Simulation summary

atomic oxygen adsorbed on rhodium (111) with chlorine preadsorbed at 4.0 atoms/nm², 1.01 nm² cell by optB88-vdW//rev-vdW-DF2 (remark: the same calculation in rev-vdW-DF2 missed its lab check on clean surfaces) => formation energy (against H2O(g) and H2(g)) 0.49 eV, change in adsorption energy from the clean surface (positive if weaker) 0.33 eV